Calculated properties

Calculations on B3 Cr1 W3 (Cmcm) with r2SCAN meta-GGA yield a plasma energy of 4.35 eV, a root mean square (RMS) electron velocity on the Fermi surface of 4.50 ×10⁵ m/s, a λ × ρ_0 of 12.6 ×10⁻¹⁶ Ω m², a minimum plasma frequency of 4.30 eV, a plasma frequency along the direction where it is highest of 4.44 eV and a ρλ along the most favorable axis of 12.1 ×10⁻¹⁶ Ω m².
With r2SCAN meta-GGA, we obtain for Ag1 Mg3 (Pmmn) a plasma energy of 6.93 eV, a root mean square (RMS) electron velocity on the Fermi surface of 11.1 ×10⁵ m/s, a λ × ρ_0 of 11.8 ×10⁻¹⁶ Ω m², a minimum plasma frequency of 6.89 eV, a plasma frequency along the direction where it is highest of 7.01 eV and a ρλ along the most favorable axis of 11.7 ×10⁻¹⁶ Ω m².
Calculations on L12 Mn3Ir (Pm-3m) with r2SCAN meta-GGA yield a plasma energy of 4.24 eV, a root mean square (RMS) electron velocity on the Fermi surface of 5.07 ×10⁵ m/s, a λ × ρ_0 of 14.3 ×10⁻¹⁶ Ω m² and a current spin polarisation P of -28 %.
With r2SCAN meta-GGA, we obtain for Ca1 Ni2 Ti1 (P4/mmm) a plasma energy of 4.20 eV, a root mean square (RMS) electron velocity on the Fermi surface of 4.01 ×10⁵ m/s, a λ × ρ_0 of 12.0 ×10⁻¹⁶ Ω m², a minimum plasma frequency of 3.12 eV, a plasma frequency along the direction where it is highest of 4.64 eV and a ρλ along the most favorable axis of 10.4 ×10⁻¹⁶ Ω m².
With r2SCAN meta-GGA, we obtain for Au1 Ga2 La5 (I4/mcm) a plasma energy of 2.09 eV, a root mean square (RMS) electron velocity on the Fermi surface of 2.34 ×10⁵ m/s, a λ × ρ_0 of 29.0 ×10⁻¹⁶ Ω m², a minimum plasma frequency of 1.49 eV, a plasma frequency along the direction where it is highest of 2.34 eV and a ρλ along the most favorable axis of 23.9 ×10⁻¹⁶ Ω m².
With r2SCAN meta-GGA, we obtain for Ge1 La2 Si2 (Cmcm) a plasma energy of 3.33 eV, a root mean square (RMS) electron velocity on the Fermi surface of 4.66 ×10⁵ m/s, a λ × ρ_0 of 22.7 ×10⁻¹⁶ Ω m², a minimum plasma frequency of 2.11 eV, a plasma frequency along the direction where it is highest of 3.88 eV and a ρλ along the most favorable axis of 17.6 ×10⁻¹⁶ Ω m².
Calculations on La5 Pd6 (Cmmm) with r2SCAN meta-GGA yield a plasma energy of 3.27 eV, a root mean square (RMS) electron velocity on the Fermi surface of 3.86 ×10⁵ m/s, a λ × ρ_0 of 19.3 ×10⁻¹⁶ Ω m², a minimum plasma frequency of 2.80 eV, a plasma frequency along the direction where it is highest of 3.66 eV and a ρλ along the most favorable axis of 16.0 ×10⁻¹⁶ Ω m².
With r2SCAN meta-GGA, we obtain for LaTiPt2Al (I-4m2) a plasma energy of 2.99 eV, a root mean square (RMS) electron velocity on the Fermi surface of 2.78 ×10⁵ m/s, a λ × ρ_0 of 16.5 ×10⁻¹⁶ Ω m², a minimum plasma frequency of 1.66 eV, a plasma frequency along the direction where it is highest of 3.47 eV and a ρλ along the most favorable axis of 12.5 ×10⁻¹⁶ Ω m².